Computed values

With B3LYP-D4/C-PCM with no outer waters, we obtain for the aqueous [Sn(C2O4)(OH)]⁻ ion (distorted trigonal pyramidal, singlet, ligand bound by 2 carboxyl O; ligand, in any protonation state: oxalate) a highest harmonic wavenumber of 3787 cm-1.